gas-phase dissociative ionization e⁻ + ScCl2(OSiMe3) → ScCl(OSiMe3)⁺ (rearranged) + Cl + 2 e⁻ / PBE0-D3(BJ)//ωB97X-D3(BJ) (remark: not checked against measurements) / thermochemical reaction threshold ΔE(0 K) 11.22 eV